Calculated properties

HSE06 + transition-state theory with a kT/h prefactor gives missing N atom near the interface of a HfO2 film on GaN(0001) (1.5 Å into the GaN from interface 1, the Ga face, (0001), of GaN against HfO2, total charge +2, reaction: H in the N vacancy → the vacancy + H on a nearby anion) (remark: one path at one site in one model; an end point may not be fully relaxed; the products have a lower arrangement; not checked against measurements) a log10 of the zero-point-corrected reverse rate per second (at 125 °C) of 4.4 and a log10 of the zero-point-corrected reverse rate per second (at 400 °C) of 8.1.
r2SCAN + transition-state theory with a kT/h prefactor gives oxygen vacancy near the a-ZrO2/a-Al2O3 interface (0.9 Å into the amorphous Al2O3 from interface 1, total charge +2, reaction: H in the O vacancy + H on a nearby anion → the vacancy + H2) (remark: one path at one site in one model; the products have a lower arrangement; not checked against measurements) a log10 of the zero-point-corrected reverse rate per second (at 125 °C) of 5.2 and a log10 of the zero-point-corrected reverse rate per second (at 400 °C) of 8.6.